When Tc3Nb on amorphous Al2O3 is calculated with r²SCAN with HSE06 band edges (remark: a learned potential made the glass; doubtful), the hole barrier is 4.311 eV.

When Hf5Si3 on Si(110), with segregated Ti is calculated with r²SCAN, the interface energy is 0.37 J/m².

We ran r²SCAN on a-Si₀.₆Ti₀.₄O₁.₂₂N₀.₅₂/GaN (remark: a learned potential made the glass) and found that its insulator density is 2.702 g/cm³ and its insulator's optical permittivity is 3.444.

We ran r²SCAN with HSE06 band edges on GdSi₂ on top of Si (110), with Ge segregation (remark: this method failed its lab check; 4f levels left out) and found that its electron barrier is 0.74 eV and its hole barrier is 0.38 eV.

When trigonal CaMg₂As₂ (0001)/tetragonal Ga₂AsP (100) [zincblende (110)] is calculated with r²SCAN+rVV10 with HSE06 band edges, the valence offset (film less substrate) is -0.26 eV and the conduction offset (film less substrate) is -0.18 eV.

We ran r²SCAN+rVV10 on the α-B₆O (10-11)/tetragonal Ba₂TiSi₂O₈ (100) interface and found that its work of separation is 1.64 J/m², its shortest distance across is 1.40 Å and its interface dipole is 2.29 eV.

When the tetragonal Cu₂ZnGeS₄ (110)/hexagonal LiO (11-20) interface is calculated with r²SCAN+rVV10, the work of separation is 0.56 J/m², the shortest distance across is 1.91 Å and the interface dipole is 0.85 eV.

We ran r²SCAN+rVV10 with HSE06 band edges on the hexagonal Ta₂AlC (0001)/rhombohedral Ba₂NF (0001) contact (remark: this method failed a lab check: a barrier's change between two metals on one substrate) and found that its electron barrier is 1.24 eV and its hole barrier is 0.60 eV.

When Ni on top of diamond (001) is calculated with r²SCAN, the interface energy is 3.01 J/m².

When Pm-3m Pd3Sn(111) on R-3m Ge4As2Te7(0001) is calculated with r²SCAN+rVV10 with HSE06 band edges (remark: this method failed a lab check: a barrier's change between two metals on one substrate), the hole barrier is 0.08 eV.

When Lu₃Si₅ on top of diamond (111) is calculated with r²SCAN, the interface energy is 2.62 J/m².

We ran r²SCAN+rVV10 with HSE06 band edges on Ta (110) on top of Si₃N₄ (0001) (α-silicon nitride type) and found that its electron barrier is 3.32 eV.

We ran r²SCAN with hybrid band edges on a-Si₀.₈Ga₀.₂O₁.₉/Ge (remark: a learned potential made the glass; this method failed its lab check) and found that its electron barrier is 3.318 eV and its hole barrier is 4.284 eV.

We ran r²SCAN with HSE06 band edges on ZrGe on top of Si (001) and found that its electron barrier is 0.32 eV and its hole barrier is 0.79 eV.

We ran r²SCAN+rVV10 on C2/m TaSb2(20-1) on P42/nmc HfO2(001) (remark: this method failed a lab check: work of separation) and found that its work of separation is 0.67 J/m².

When Bi (0001) on top of rutile-structured ZnF₂ (110) is calculated with r²SCAN+rVV10 (remark: this method failed a lab check: a work of adhesion's change between two substrates), the work of separation is 0.34 J/m², the work of adhesion (at most twice the metal's surface energy) is 0.34 J/m² and the contact angle is 85 degrees.

When Pd (111) on top of Ga₂O₃ (11−20) (corundum type) is calculated with r²SCAN+rVV10, the spacing is 2.01 Å.

When the C15 LuIr₂ (111)/cubic CdTe (110) interface is calculated with r²SCAN+rVV10, the shortest distance across is 2.54 Å and the interface dipole is -0.07 eV.

When Ta on AlGaN2(10-10) is calculated with r²SCAN, the interface energy is 0.44 J/m².

We ran r²SCAN+rVV10 with HSE06 band edges on the rhombohedral Ni₃Se₂ (10-11)/tetragonal MgSiAs₂ (001) contact (remark: this method failed a lab check: a barrier's change between two metals on one substrate) and found that its electron barrier is 1.26 eV and its hole barrier is 0.50 eV.

When a-Hf₀.₉Pr₀.₁O₁.₉₅/GaN is calculated with dielectric-dependent PBE0 (remark: a learned potential made the glass; 4f levels left out), the theoretical insulator gap is 5.988 eV.

We ran r²SCAN+rVV10 with HSE06 band edges on RuAl(110) on LiAlO2(100) (γ-LiAlO2 structure) and found that its electron barrier is 2.71 eV.

When the In₀.₁₂₅Al₀.₈₇₅As₀.₅P₀.₅–In₀.₂₅Al₀.₇₅As₀.₈₁₂₅P₀.₁₈₇₅ heterointerface grown on GaAs(110) is calculated with HSE06 + SOC, the electron barrier from the first layer into the second is 0.061 eV, the hole barrier from the first layer into the second is -0.296 eV, the theoretical first layer's gap is 2.010 eV and the theoretical second layer's gap is 1.776 eV.

When I-42d MgGeP2(101) on I-42d AgGaS2(101), fit 3 is calculated with r²SCAN+rVV10 with HSE06 band edges (remark: this method missed its lab check), the valence offset (film less substrate) is -0.07 eV and the conduction offset (film less substrate) is -0.25 eV.

We ran r²SCAN on amorphous Ti0.6Nb0.4O2.2 on 4H-SiC (remark: a learned potential made the glass) and found that its insulator density is 3.293 g/cm³ and its insulator's optical permittivity is 4.030.

When Zn (0001) on top of α-MoB-structured WB (112) is calculated with r²SCAN+rVV10, the work of separation is 1.90 J/m², the work of adhesion (at most twice the metal's surface energy) is 1.15 J/m², the contact angle is 0 degrees and the spacing is 2.03 Å.

We ran r²SCAN+rVV10 with HSE06 band edges on the orthorhombic HfSi (001)/hexagonal CdS (11-20) contact (remark: this method failed a lab check: a barrier's change between two metals on one substrate) and found that its electron barrier is 0.26 eV and its hole barrier is 1.94 eV.

We ran r²SCAN+rVV10 on the cubic C (111)/cubic CoSi₂ (111) interface (remark: this method missed its lab check) and found that its static permittivity of the film's bulk crystal along the normal is 5.79 and its electronic permittivity of the film's bulk crystal along the normal is 5.79.

When In substituting for Si at the NiSi(001)/Si(001) interface (0.56×10¹⁴ atoms/cm²) is calculated with r²SCAN (remark: the contact is strongly strained; an idealized interface; this method failed its lab check), the segregation energy (from the interior of Si) is -1.55 eV and the segregation energy (from the interior of NiSi) is -0.95 eV.

When iron substituting for gallium at the Au(001)/β-Ga₂O₃(100) interface (2.83×10¹⁴ atoms/cm²) is calculated with r²SCAN (remark: an idealized interface; this method failed its lab check on Si and Ge), the segregation energy (from the interior of β-Ga2O3) is -0.23 eV and the shift of the electron barrier (doped less clean) is 0.31 eV.

We ran r²SCAN+rVV10 on the 2D heterostructure Bi₂Se₃/GeSe (remark: unreliable, as it has next to no gap) and found that its binding energy is 17.58 meV/Å², its spacing is 3.248 Å and its interface dipole is 0.088 eV.

We ran r²SCAN on a-Si₀.₈Hf₀.₂O₂/1L-WSe₂ (remark: a learned potential made the glass; this method failed its lab check) and found that its insulator density is 3.265 g/cm³ and its insulator's optical permittivity is 2.344.